First-principles data

1. oxygen interstitial defect in a-Ga-Zn-O, Ga/Zn = 1/5, at a site where it relaxes in charge state 0 to a peroxide ion, with O–Zn bonds of 1.94 and 2.00 Å on one O and 1.96 and 1.97 Å on the other: DFT (r2SCAN) (remark: a learned potential made the glass; not checked against measurements, and a related check on crystals missed; a single hole may be bound too weakly; one site in one model) effective correlation energy U -0.04 eV